Simulation summary

| compound | symmetry | case | theory | remark | result |
|---|---|---|---|---|---|
| intermetallic PdNi₅ | P6̄m2, No. 187 | (112̄0) surface plane, 7.6-Å-thick slab | vdW-DF-C09 | - | density of states within about 0.2 eV of the Fermi energy 1.706 states/eV per atom; DOS spin polarization near EF -80.35 %; maximum site-projected spin moment 0.812 μ_B |
| scandium iridium oxide (ScIrO₄) | P2₁/c, No. 14 | (001) surface plane, 10.6-Å-thick slab | MS-PBEl | - | density of states within about 0.2 eV of the Fermi energy 0.578 states/eV per atom |
| MnAu2Ag6 | C2/m | (100) surface, 11.7 Å film | LDA | - | density of states within about 0.2 eV of the Fermi energy 0.379 states/eV per atom; DOS spin polarization near EF -21.25 %; maximum site-projected spin moment 3.874 μ_B |
| barium iron selenide (BaFe₂Se₄) | I4/m, No. 87 | (101) surface plane, 12.9-Å-thick slab | r²SCAN | not the ground state; doubtful | density of states within about 0.2 eV of the Fermi energy 0.696 states/eV per atom |
| Y8Zn2In | C2/m | (110) surface, 14.4 Å film | HSE06 | - | density of states within about 0.2 eV of the Fermi energy 0.785 states/eV per atom |
| intermetallic W₃Ag₂ | C2/m, No. 12 | - | PBEsol | - | density of states within about 0.2 eV of the Fermi energy 0.629 states/eV per atom |
| intermetallic MnIr₂Al₄ | R3̄m, No. 166 | (0001) surface plane, 20.1-Å-thick slab | rev-vdW-DF2 | - | density of states within about 0.2 eV of the Fermi energy 0.439 states/eV per atom; DOS spin polarization near EF -38.64 %; maximum site-projected spin moment 3.010 μ_B |
| WSi2C3 | I-4m2 | (100) surface, 9.3 Å film | rMS-RPBEl | - | density of states within about 0.2 eV of the Fermi energy 0.279 states/eV per atom |
| intermetallic ZrAu₂Al | Fm3̄m, No. 225 | (110) surface plane, 9.3-Å-thick slab | LDA | - | density of states within about 0.2 eV of the Fermi energy 0.671 states/eV per atom |
| InTi₄GeC₂ | P6̄m2, No. 187 | (112̄0) surface plane, 6.2-Å-thick slab | r²SCAN | - | density of states within about 0.2 eV of the Fermi energy 0.645 states/eV per atom |
| intermetallic MnFeNi₂ | R3m, No. 160 | (112̄0) surface plane, 7.3-Å-thick slab | r²SCAN | - | density of states within about 0.2 eV of the Fermi energy 0.678 states/eV per atom; DOS spin polarization near EF -43.70 %; maximum site-projected spin moment 4.148 μ_B |
| YNi2Cu4 | - | (101) film, about 8 Å thick (on the ordered crystal's own axes), with Pd for the outermost Cu | PBEsol | doubtful | density of states within about 0.2 eV of the Fermi energy 0.874 states/eV per atom |